DFT results

Crystal, Symmetry, Theory, Result
ordered Sc0.75In0.25N, Cmmm, GLLB-SC, effective mass of electrons 0.41 mₑ
monoclinic TiO, C2/m, PBE, electronic density of states near the Fermi level (within about 0.2 eV) 0.356 states/eV per atom